{"compound": "Ca4AlGa3O10", "space_group": "Fmm2", "method": "DFT (PBEsol)", "static relative permittivity": 13}
{"compound": "InGaZnO4", "space_group": "R3m", "method": "PBEsol+D3(BJ)", "calculated band gap [eV]": 1.2, "measured": "InGaZnO4 (R-3m): band gap = 3.5 eV (single crystal)"}